commensurately strained In0.5Ga0.5As on (001) InP, As atom (bonded to 2 Ga at 2.49 Å and 2 In at 2.62 Å; 9.6 Å into the In0.5Ga0.5As from the interface) in a stack by HSE06 ΔSCF (remark: atoms' shifts narrowly missed their lab check; one small model of the interface; the alloy is an ordered stand-in) → core-level As 3d binding-energy shift (relative to the mean line inside the In0.5Ga0.5As) 0.00 eV
fluorinated wurtzite ZnO(10-10), with 11.9 F per nm², surface Zn atom (bonded to 3 F and O; 1.4 Å below the surface's top heavy atom; one of 4 alike) by r2SCAN+rVV10 (remark: the surface is metastable, as it has a lower form) → shortest bond length Zn-F 1.92 Å, longest bond length Zn-F 2.08 Å, bond length Zn-O 2.01 Å
one Zn adatom on free-standing monolayer h-BN with a tetravacancy (one N and its three neighbours removed) whose 6 rim atoms each hold one H by RPBE on r2SCAN+rVV10 geometries (remark: not checked against measurements) → barrier to pass through the sheet from where it lands 1.88 eV
wurtzite AlN (P63mc), Zn on Al's site, charge -1, no free-carrier scattering, 1e20 defects/cm³ by PBEsol (partly with r2SCAN force constants) + T-matrix and Boltzmann transport (remark: the same calculation in r2SCAN missed its lab check on dopants that give free carriers; the defect's scattering is probably a little low) → mean phonon-defect scattering rate from the force-constant change alone (2 THz) 0.089 ns⁻¹, mean phonon-defect scattering rate from the force-constant change alone (3 THz) 0.48 ns⁻¹, mean phonon-defect scattering rate from the force-constant change alone (4 THz) 1.8 ns⁻¹, mean phonon-defect scattering rate from the force-constant change alone (6 THz) 35 ns⁻¹, mean phonon-defect scattering rate from the force-constant change alone (8 THz) 62 ns⁻¹, mean phonon-defect scattering rate from the force-constant change alone (12 THz) 56 ns⁻¹
Zn and Ta co-doped wurtzite GaN (4.17% and 2.08% of cation sites, respectively), 0 GPa, Ga45Zn2TaN48 quasirandom supercell, single configuration by DFT-HSE06 (remark: this method missed its lab check) → computed band gap (counting any defect levels) 3.01 eV
amorphous 5:1:3 indium-gallium-zinc oxide, Zn atom (neighbours O at 2.04, 2.05, 2.05, 2.07 and 2.23 Å; nearest metal In at 3.20 Å), pristine structure from quench run 2 by HSE06 ΔSCF on r2SCAN geometries (remark: not checked against measurements; a learned potential made the glass) → core-level Zn 2p binding-energy shift (relative to its element's mean in the defect-free film) -0.27 eV
adsorbate-free Ru(0001) surface, ordered monolayer of the carboxylic acid C3H6O2 (R-COOH → RCOO* + ½ H2, R = ethyl), surface density 4.54 molecules per nm², 2 in each cell by rev-vdW-DF2 (remark: this kind of calculation missed its lab check) → monolayer thickness (from the uncoated surface's top atom to the molecules', not counting H) 4.5 Å
Sc-substituted wurtzite GaN (8.33% cation-site substitution), (0001) monodomain film, in-plane biaxial strain +2%, a single quasi-random Ga44Sc4N48 configuration by DFT-PBEsol (remark: the same calculation in r2SCAN+rVV10 missed its lab check) → piezoelectric constant d33,f of a clamped film (along its normal) 4.40 pm/V
clean NiAl(110), Cl atom (in Cl2Ga; bonded to Ga, and to Al of the surface) of reacted GaCl3 (split into Cl2Ga (on Al and Ni) and Cl (on Al and Ni)), at a coverage of 1.08/nm² by r2SCAN ΔSCF on r2SCAN+rVV10 geometries (remark: its lab check passed, but had no case like this; other products may be lower) → core-level Cl 2p3/2 binding energy (from the Fermi level, calibrated to one measured line) 198.61 eV
a shorted capacitor of polar (Pca21) ZrO2 (001) between Cu(111) electrodes, 8 cation planes thick, fcc Cu strained to fit the film, abrupt single-domain model, polarization counted from cubic fluorite, planes counted from the interface that the polarization points away from by r2SCAN+rVV10 (remark: not checked against measurements) → mean cation Bader charge in cation plane 1 2.61 e, mean cation Bader charge in cation plane 2 2.68 e, mean cation Bader charge in cation plane 3 2.68 e, mean cation Bader charge in cation plane 4 2.69 e, mean cation Bader charge in cation plane 5 2.69 e, mean cation Bader charge in cation plane 6 2.69 e
isolated neutral Si–Rh diatomic system, lowest-energy electronic solution found, head-on encounter, energy as ECM by scalar-relativistic LDA (remark: not checked against measurements) → distance of closest approach (at 1 eV) 1.521 Å, distance of closest approach (at 3 eV) 1.477 Å, distance of closest approach (at 10 eV) 1.369 Å, distance of closest approach (at 30 eV) 1.207 Å, distance of closest approach (at 100 eV) 0.986 Å, distance of closest approach (at 300 eV) 0.761 Å
amorphous In-Ga-Zn oxide (In:Ga:Zn = 2:1:2), O atom (bonded to 2 In, 1 Ga and 1 Zn; 2.90 Å from the defect) (the higher in shift of 2 such) at an O vacancy holding one H (charge +1; as H on metal; the missing O was bonded to 2 In and 2 Zn; nearest metals Zn at 1.8 Å, Zn at 1.9 Å, In at 2.2 Å, In at 2.6 Å and Ga at 3.4 Å) by DFT-r2SCAN (remark: not checked against measurements; a learned potential made the glass; without the cell's charged background, about 0.2 eV higher per unit of positive charge; with the core hole its sign may differ) → initial-state O 1s binding-energy shift (relative to its element's mean in the defect-free film) 0.23 eV, initial-state O 1s binding-energy shift (relative to the same atom without the defect) 0.17 eV
4H-CSi (No. 186), boron substituting for silicon adjacent to boron substituting for silicon, ground-state structure at each charge state q by DFT-r2SCAN (remark: not checked against measurements) → transition level above valence band (0/-1) 0.63 eV, pressure coefficient of the transition level's height above the valence band (0/-1) -3 meV/GPa, pressure coefficient of the transition level's depth below the conduction band (0/-1) 6 meV/GPa
reaction Ru(cyclo[C(CHCH3)CHCHCHCH])* → Ru* + cyclo[C(CHCH3)CHCHCHCH]* on Al-terminated RuAl(100) precovered with 7.4 Al per nm², slab area 1.07 × 10⁻¹⁴ cm² per cell by r2SCAN+rVV10//rev-vdW-DF2 (remark: the same calculation in rev-vdW-DF2 missed its lab check on clean surfaces' barriers; a lower path, on which other bonds change too, may exist; only an estimate, as no saddle converged; the clean surface's value is doubtful) → energy of the transition state less that on the clean surface, both relative to the gas -0.75 eV
Ca and Hf co-doped wurtzite Al0.67Sc0.33N (2.08% and 2.08% of cation sites, respectively), 0 GPa, Al30Sc16HfCaN48 quasirandom supercell, single configuration by DFT-PBEsol (remark: not checked against measurements) → lattice constant a 3.296 Å, lattice constant c 4.974 Å
gas-phase dissociative ionization e⁻ + iPr-fmd → (CH3)2CHNCHN⁺ (rearranged) + iPr + 2 e⁻, parent molecule: the neutral radical of the N,N'-diisopropylformamidinato ligand by B2GP-PLYP-D3(BJ)//ωB97X-D3(BJ) (remark: not checked against measurements) → thermochemical threshold energy at 0 K 9.43 eV
an isolated pair of neutral K and Cr atoms, lowest electronic state found, spin-unrestricted by scalar-relativistic r2SCAN → expectation value of S² (1.1 Å apart) 3.76, expectation value of S² (1.2 Å apart) 3.77, expectation value of S² (1.3 Å apart) 3.78, expectation value of S² (1.4 Å apart) 3.81, expectation value of S² (1.5 Å apart) 8.78, expectation value of S² (1.6 Å apart) 8.80
the gas-phase reaction NbCl4(OH) → NbCl4 + OH by ωB97M(2)//PBE0-D3(BJ) (remark: not checked against measurements) → bond dissociation enthalpy at 298 K 349.4 kJ/mol
Zr at the Σ7 [-111] symmetric tilt boundary with a (321) boundary plane in bcc Mo, 1 solute atom per 0.93 nm² by DFT-r2SCAN (remark: not checked against measurements) → free-surface segregation energy from a substitutional site in bulk Mo (negative if bound) (solute left where the cleavage finds it) -0.94 eV
(0001)-oriented β-Si3N4 capped with F and NH at respective areal densities of 6.0 and 6.0 per nm², etch step (*N)2(*NH)SiF + HF(g) + HF(g) → (*N)2SiF2···*NH2 + HF(g) (HF adding across the Si-N back bond (to *NH), with a second HF as the proton's relay), simulation box with 1.50 nm² in-plane area by r2SCAN+rVV10 → change in the cell's outward dipole (at the transition state, from the surface before the step) -0.54 e Å, change in the cell's outward dipole (after the step, with any gaseous product gone, from the surface before the step) -0.17 e Å
the gas-phase dissociative electron attachment e⁻ + GeH(OMe) → Ge(OMe) + H⁻ by B2GP-PLYP-D3(BJ)//ωB97X-D3(BJ) (remark: not checked against measurements) → thermochemical threshold energy at 0 K 2.32 eV
pristine CoSi2(111) terminated by a complete Si–Co–Si triple layer, surface Si atom (bonded to 3 Co and 2 Si, and to O of the adsorbate; level with the adsorbate-free surface's top heavy atom) beside intact adsorbed COS, at a coverage of 0.91/nm² by r2SCAN+rVV10 (remark: at best metastable, as a reacted form is lower) → shortest bond length Si-Co 2.22 Å, longest bond length Si-Co 2.32 Å, shortest bond length Si-Si 2.55 Å, longest bond length Si-Si 2.60 Å, bond length Si-O (to the adsorbate) 1.78 Å
Au (No. 225), under (111)[-1-12] shear, all other stress components relaxed by DFT-r2SCAN → lowest phonon frequency (over a small supercell's wavevectors without the translations, negative if imaginary, at 7% shear strain) 1.14 THz
gas-phase dissociative ionization e⁻ + SnHMe3 → SnHMe2 + CH3⁺ + 2 e⁻ by CCSD(T)//ωB97X-D3(BJ) (remark: not checked against measurements) → thermochemical threshold energy at 0 K 12.79 eV
amorphous Al2O3 with 7.2×10¹⁴ OH/cm², reaction C6H5S* + H2 → PhSH + H* at a full inhibitor layer of benzenethiol (bound by PhSH + OH* → C6H5S* + H2O; 2.7 per nm²), surface cell area 1.11 nm², p = 10 Pa by transition-state theory on optB88-vdW//r2SCAN+rVV10 (remark: r2SCAN+rVV10 missed its lab check on layers' densities and losses; a higher saddle may lie on the way; includes a surface proton's move; one patch of a glass that a learned potential made; other bonds change too; the reference surface relaxed to a lower form; the slab has a lower form) → Arrhenius activation energy of the reaction from the adsorbed state (250 °C) 1.40 eV, log10 of the rate constant of the reaction from the adsorbed state in s⁻¹ (250 °C) -2.4
Sc-doped polar orthorhombic HfO2 (Pca2₁) with Sc on 12.5% of cation sites and charge-compensating vacancies on 3.12% of O sites, (111) film, -2% biaxial strain, Hf28Sc4O62 SQS cell, single domain, axis 1 = long axis, axis 3 ∥ P (fluorite reference) by DFT-r2SCAN (remark: not checked against measurements) → elastic constant C11 396 GPa, elastic constant C22 416 GPa, elastic constant C33 412 GPa, elastic constant C23 143 GPa, elastic constant C13 125 GPa, elastic constant C12 162 GPa
AsGeSe (No. 52), antimony substituting for selenium by DFT-HSE06 → distance from the Sb atom to its nearest neighbour, Ge (charge +1) 2.68 Å, displacement of the Sb atom from the lattice site (charge +1) 0.75 Å, distance from the Sb atom to its nearest neighbour, Ge (charge 0) 2.60 Å, displacement of the Sb atom from the lattice site (charge 0) 0.38 Å, distance from the Sb atom to its nearest neighbour, Ge (charge -1) 2.56 Å, displacement of the Sb atom from the lattice site (charge -1) 0.35 Å
single Ag-for-Sc substitution 0.2 Å under the mixed Al–Sc termination of Al3Sc(111) by BEEF-vdW on rescaled rev-vdW-DF2 geometries (remark: the same calculation in rev-vdW-DF2 missed its lab check on pure metals) → substitution energy (Ag taken from solid Ag, Sc returned to solid Sc) 1.71 eV, segregation energy (from the like site 4.9 Å deep, negative if this site is favored) -1.04 eV
monoclinic HfO2, native hafnium interstitial, charge -1, spin 1/2, about C1 symmetry, nucleus: O with 4 Hf at 2.14 to 2.28 Å, 3.55 Å from the atom with the most spin by PBEsol on HSE06 geometries → isotropic ¹⁷O hyperfine coupling a -2.52 MHz, axial ¹⁷O hyperfine coupling b (A∥ = a + 2b) -3.23 MHz, quadrupole coupling eQVzz/h of ¹⁷O 0.26 MHz, net spin on the atom (in its Voronoi cell) 0.039 electrons
interstitial O near the interface of amorphous Al2O3 on amorphous InGaZnO4, 1.5 Å into the amorphous InGaZnO4 from interface 1, bonded to 1 O at charge +2, bonded to 1 Al + 1 Ga at charge -2 by DFT-HSE06 (remark: one site in one model; this method missed its lab check) → isotropic O-17 hyperfine coupling of the atom with the most spin (charge state +2) -47.5 MHz
ferroelectric orthorhombic O2Zr, interstitial cobalt atom by DFT-HSE06 → distance from the Co atom to its nearest neighbour, O (charge +4) 1.81 Å, distance from the Co atom to its nearest neighbour, O (charge +3) 1.85 Å, distance from the Co atom to its nearest neighbour, O (charge +2) 1.90 Å, distance from the Co atom to its nearest neighbour, O (charge +1) 1.94 Å, distance from the Co atom to its nearest neighbour, O (charge 0) 1.93 Å, distance from the Co atom to its nearest neighbour, O (charge -1) 1.88 Å
a-Si:H with 10 at.% H (H12Si108 model), one H2 molecule, at the bottleneck of one simulation cell, centered 2.23 Å from the nearest atom of the unperturbed glass, shortest guest–host contact H···Si 2.25 Å by r2SCAN+rVV10 (remark: a learned potential made the glass; for the intact gas, which may also react with the glass; the gas only turns or shifts at the saddle; the barrier is only a lower bound for its path) → length of the hop over the barrier 0.0 Å, largest net move of an atom of the glass in the hop over the barrier 0.0 Å, barrier of that single hop from its shallower side (at coarser settings) 0.49 eV, barrier of that single hop from its deeper side (at coarser settings) 0.49 eV